HISS gives interstitial O near the interface of SiO2 on Si0.5Ge0.5(001) strained to Si (1.7 Å into the Si0.5Ge0.5 from interface 1, bonded to 2 Si at charge 0, bonded to 3 Si at charge -2, Fermi level at the VBM of Si0.5Ge0.5, against O2 molecules) (remark: one site in one model; not checked against measurements) a formation energy (charge 0) of -4.69 eV.
r2SCAN predicts that a Ga atom (bonded to 5 O; 3.37 Å from the defect) at an O vacancy with one H 3.9 Å away (charge -1; as H on metal; the missing O was bonded to 2 Ga and 1 Zn; the metals nearest to the vacant site are Ga at 1.3 Å, Ga at 2.1 Å, In at 2.1 Å, Ga at 3.3 Å and Ga at 3.4 Å) in non-crystalline In–Ga–Zn oxide with [In]:[Ga]:[Zn] = 1:2:1 (remark: not checked against measurements; a learned potential made the glass; metals trap two of the electrons, and in HSE06 such forms are almost never as stable as charge +1; without the cell's charged background, about 0.2 eV higher per unit of positive charge; with the core hole its sign may differ) has an initial-state Ga 1s binding-energy shift (relative to its element's mean in the defect-free film) of -0.51 eV and an initial-state Ga 1s binding-energy shift (relative to the same atom without the defect) of -0.03 eV.
r²SCAN+rVV10 predicts that one Ag adatom on graphene stretched biaxially by 3% (remark: this method missed its lab check on metal adatoms) has an adsorption energy from the free atom (negative if bound) of -0.289 eV.
r2SCAN gives an H atom (neighbours Ga at 1.54 Å (which has 3 O), Zn at 2.20 Å (4 O); nearest O at 2.43 and 2.56 Å) at an O vacancy holding one H (charge -1; as H on metal; the missing O was bonded to 2 Ga and 1 Zn; nearest metals Ga at 1.7 Å, Zn at 1.9 Å, Ga at 2.5 Å, Zn at 3.2 Å and Ga at 3.3 Å) in non-crystalline In–Ga–Zn oxide with [In]:[Ga]:[Zn] = 1:3:6 (remark: such values missed their lab check, which had only other elements; a learned potential made the glass; it may ionize in a larger cell; metals trap two of the electrons, and in HSE06 such forms are almost never as stable as charge +1) a quadrupole coupling C_Q of ²H of 0.081 MHz and a field-gradient asymmetry η of 0.08.
r²SCAN on HSE06 geometries predicts that Os on Hf's site in monoclinic HfO2 (P21/c) (charge -1, spin 1/2, about C1 symmetry, nucleus: O with 3 Hf at 2.12 to 2.26 Å and 1 Os at 2.18 Å, 2.18 Å from the atom with the most spin) has a quadrupole coupling eQVzz/h of ¹⁷O of -2.49 MHz and a net spin on the atom (in its Voronoi cell) of 0.022 electrons.
optB86b-vdW predicts that a 4-layer GaSe stack in AbbA BccB CaaC AccA stacking order (site order: bottom to top, uppercase = anion) (remark: not checked against measurements) has a valence band maximum relative to the vacuum above of -5.415 eV and a conduction band minimum relative to the vacuum above of -4.303 eV.
CCSD(T)//ωB97X-D3(BJ) predicts that the gas-phase dissociative ionization e⁻ + Sb(tBu)Cl2 → Sb(tBu)Cl + Cl⁺ + 2 e⁻ (remark: not checked against measurements) has a thermochemical threshold energy at 0 K of 16.38 eV.
r²SCAN+rVV10//rev-vdW-DF2 predicts that the Mo(C6H6)2 adsorbate on a tetragonal MoSi2(112) slab with Si termination and a pre-existing Mo adlayer of 19.4 atoms nm⁻² (periodic surface cell of 1.65 square nanometres) (remark: the same calculation in rev-vdW-DF2 missed its lab check on clean surfaces; the surface itself rearranges; an adsorbed state may be short-lived; it binds differently on the clean surface) has a change in adsorption energy from the clean surface (positive if weaker) of -6.09 eV.
PBEsol on rescaled r²SCAN geometries predicts that Ar trapped at a vacancy of Ti in Ti5Si3 (P63/mcm) (the lowest of the inequivalent Ti sites, Ar next to 5 Ti and 3 Si) (remark: not checked against measurements; includes the vacancy's move to another kind of site) has a binding energy of interstitial Ar to the vacancy (positive if they attract, without zero-point energy) of 0.80 eV and a binding energy of interstitial Ar to the vacancy (positive if they attract, with zero-point energy from r2SCAN) of 0.81 eV.
optB86b-vdW on r²SCAN geometries predicts that Mn(i) diffusion in columbium (Im-3m) has a magnetic moment of Mn (at the transition state) of 0 μB.
LC-ωPBE-D3(BJ)/SMD//B3LYP-D4 gives Si-Cl scission by HF2⁻ (aq., Si(SiH3)3-Cl cluster for post-halogen-etch Si) (no additional explicit waters, 1 M etchant, associative pathway) (remark: this method missed its lab check; with so few waters the separated reactants lie too high, so the etchant seems too reactive) a Gibbs energy of the reactant complex relative to the separated reactants (25 °C) of 30.6 kJ/mol, a Gibbs energy of the intermediate relative to the separated reactants (adduct, 25 °C) of -4.6 kJ/mol and a Gibbs energy of the product complex relative to the separated reactants (25 °C) of -20.1 kJ/mol.
LAK on r²SCAN geometries predicts that an O atom (bonded to 1 Ga and 2 Zn; 3.51 Å from the defect) at an O vacancy (charge 0; the missing O was bonded to 2 Ga and 1 Zn; nearest metals Ga at 1.6 Å, Ga at 1.8 Å, Zn at 2.5 Å, Zn at 3.0 Å and Zn at 3.4 Å) in amorphous Ga-Zn-O with Ga:Zn = 1:5 (remark: such values missed their lab check; a learned potential made the glass) has a quadrupole coupling C_Q of ¹⁷O of 5.27 MHz.
optB88-vdW//rev-vdW-DF2 gives the reaction [Cu(iPr-amd)]2(g) → 2 Cu(s) + 15/2 C(s) + 2 N2(g) + 17/2 CH4(g) (iPr-amd: N,N'-diisopropylacetamidinate) (remark: this method missed its lab check, putting depositions too far uphill) an electronic reaction energy of -4.13 eV, a reaction free energy with each gas at 1 bar (200 °C) of -11.24 eV, a reaction free energy with each gas at 1 bar (300 °C) of -12.54 eV and a reaction free energy with each gas at 1 bar (400 °C) of -13.82 eV.
rev-vdW-DF2 gives the reaction Cu(Me-amd)* → Cu* + Me-amd* on Al-terminated θ-CuAl2(001) precovered with 21.9 Cu per nm² (1.46 nm² cell, Me-amd: N,N'-dimethylacetamidinate) (remark: this method missed its lab check on clean surfaces' barriers; the layer has a lower arrangement that the search missed; the barrier may be too high, as the path starts above the reactants' lowest state; the surface itself rearranges; counts from the reactant's rearranged layer; the top may be too high, as its layer is in a higher form than the reactant's; the layer is metastable) an energy of the transition state relative to the gas-phase reactant of -3.75 eV.
B2GP-PLYP-D3(BJ)//ωB97X-D3(BJ) predicts that the gas-phase ion-pair formation e⁻ + MoCl3(NCMe)2 → MoCl3(NCMe)⁻ (rearranged) + MeCN⁺ + e⁻ (NCMe: acetonitrile) (remark: not checked against measurements) has a thermochemical threshold energy at 0 K of 10.64 eV.
HSE06 ΔSCF on r²SCAN geometries gives a metal with a share of the trapped electrons at an O vacancy (charge 0) in non-crystalline In–Ga–Zn oxide with [In]:[Ga]:[Zn] = 1:1:2 (remark: not checked against measurements; a learned potential made the glass; some sites may ionize in a larger cell; some sites aren't minima in HSE06; some sites include a lasting rearrangement of the glass) a core-level In 3d binding-energy shift (relative to its element's mean in the defect-free film, mean over 17 sites where that is In) of -0.32 eV, a core-level In 3d binding-energy shift (relative to its element's mean in the defect-free film, lowest of 17 sites where that is In) of -0.78 eV, a core-level In 3d binding-energy shift (relative to its element's mean in the defect-free film, highest of 17 sites where that is In) of -0.06 eV, a scatter (1σ) of the core-level In 3d binding-energy shift (over 17 sites where that is In) of 0.21 eV, a core-level In 3d binding-energy shift (relative to its element's mean in the defect-free film, mean over the 12 sites where it's bonded to 4 O) of -0.34 eV and a core-level In 3d binding-energy shift (relative to its element's mean in the defect-free film, mean over the 3 sites where it's bonded to 5 O) of -0.23 eV.
LC-ωPBE-D3(BJ)/SMD//B3LYP-D4 with no outer waters gives the aqueous equilibrium [AsO2(H3SiO4)(OH)]⁻ + H4SiO4 ⇌ [AsO2(H3SiO4)2]⁻ + H2O (ligand, in any protonation state: silicate) (remark: not checked against measurements, and ωB97M-V/SMD's mean absolute error on binding constants is 9.3 log units) a log10 of the equilibrium constant at 25 °C of -0.6.
DD-r²SCAN + one-dimensional multiphonon theory with HSE06 coupling gives Si on Ga's site next to a vacancy of In in InGaZnO4 (P2/m) (with its cations ordered, on the In site with 6 O neighbours at a mean 2.19 Å, net spin 2 μB at charge 0 and 1 μB at charge -1) (remark: one charge is never the lowest (negative U); the same atoms are lower as another defect; from an extrapolated curve; such values missed their lab check badly, and real capture can be far faster) a direct multiphonon capture cross-section at 300 K (electron capture at charge 0) of 2.7e-18 cm².
DD-r²SCAN predicts that the (Zn(In)–H(i)) defect complex in bixbyite indium sesquioxide (Ia-3) (In site with 6 O ligands, mean bond length 2.19 Å, net spin moment 1 μB when the charge is +1 and 0 μB when it is 0, metastable geometry at charge +1) (remark: the carrier changes its orbital on the way; the host also self-traps holes; from an extrapolated curve; such barriers missed their lab check, and real ones can be far lower) has a classical capture barrier from the configuration-coordinate curves (hole capture at charge 0) of 0.02 eV.
PBEsol ΔSCF on HSE06 geometries predicts that a C atom (bonded to 1 C at 1.66 Å and 3 Si at 1.88 to 1.94 Å; bonded to the added C; 1.3 Å into the 4H-SiC from the interface) at C on Si's site (charge 0; 2.0 Å into the 4H-SiC from the interface) in a stack of heterostructure of SiO2 on 4H-SiC with (1-100) substrate orientation (remark: atoms' shifts narrowly missed their lab check; one small model of the interface) has a core-level C 1s binding-energy shift (relative to the same atom without the defect) of 0.60 eV, an initial-state part of the C 1s shift (relative to the same atom without the defect) of 0.69 eV and a final-state (screening) part of the C 1s shift (relative to the same atom without the defect) of -0.09 eV.
r²SCAN+rVV10 predicts that the band of the N-H stretch of weakly hydrogen-bonded NH bonded to Al and Hf (one mode per cell) at the reacting site after the step N-H* + Hf(NEtMe)4 → N-Hf(NEtMe)3* + HNEtMe on AlN(10-10) with 1 ML NH2 atop surface Al and 1 ML H atop surface N (one per site) (slab model with a cell area of 0.9 nm²) (remark: not checked against measurements; noisy force constants; the product may have lower forms) has an infrared intensity (per cell, field normal to the surface) of 0.7 km/mol.
rev-vdW-DF2 gives Al(N(CH3)2)3 adsorbed on Al/Ni-terminated NiAl(110) precovered with 6.1 Cl per nm² (periodic surface cell of 1.64 square nanometres) (remark: this method missed its lab check on clean surfaces; the search may have missed a lower arrangement of the layer) an adsorption energy (negative if bound) of -2.40 eV and a change in adsorption energy from the clean surface (positive if weaker) of 0.17 eV.
r²SCAN with a full core hole predicts that an O atom (of a hydroxyl; neighbours In at 2.24 Å (which has 6 O), In at 2.28 Å (5 O), In at 2.33 Å (6 O); H at 1.004 Å; 1.0 Å from the defect) at interstitial H (charge +1; as a hydroxyl; nearest metals In at 2.6 Å, In at 2.6 Å, In at 2.6 Å, In at 2.8 Å and In at 3.2 Å) in amorphous In-Ga-O with In:Ga = 3:1 (spectral broadening 1 eV, measured ZnO peak used as the energy calibration standard) (remark: not checked against measurements; a learned potential made the glass; includes a lasting rearrangement of the glass) has a peak cross-section of the O K-edge absorption (1st of 2 peaks) of 0.71 Mb and a peak cross-section of the O K-edge absorption (2nd of 2 peaks) of 1.45 Mb.
RPBE predicts that gold diffusion in the Cu lattice (remark: the same calculation in r2SCAN missed its lab check) has an activation energy including any defect formation of 1.57 eV.